## Rh4CuAl5 (P4/mmm), -1.2% biaxial strain in the (001) plane
DFT (r2SCAN) results
out-of-plane strain ε⊥ for the (001) orientation: 1.128 %

## CdSnP2 chalcopyrite, (001) plane strained biaxially by +1.5%
hybrid DFT (HSE06) results
out-of-plane strain ε⊥ for the (001) orientation: -1.706 %

## Ta8Co (I4/mmm, No. 139), (001) plane strained biaxially by -2%
DFT (r2SCAN) results
out-of-plane strain ε⊥ for the (001) orientation: 2.200 %

## MnFe2Pt2Pd5 (P4mm), -0.8% biaxial strain in the (001) plane
DFT (PBEsol) results
out-of-plane strain ε⊥ for the (001) orientation: 0.969 %

## Nb5Te4 (I4/m, No. 87), (001) plane strained biaxially by -1%
DFT (r2SCAN) results
out-of-plane strain ε⊥ for the (001) orientation: 1.274 %

## Pb4SnSe3Te2 (I4mm, No. 107), (001) plane strained biaxially by +1%
hybrid DFT (HSE06) results
out-of-plane strain ε⊥ for the (001) orientation: -0.269 %

## ordered Zr0.5Ti0.5Pd (P4/mmm, No. 123), (001) plane strained biaxially by -0.5%
DFT (r2SCAN) results
out-of-plane strain ε⊥ for the (001) orientation: 0.530 %

## MnAu4Mg3 (I4/mmm, No. 139), (001) plane strained biaxially by +2.25%
DFT (PBEsol) results
out-of-plane strain ε⊥ for the (001) orientation: -3.302 %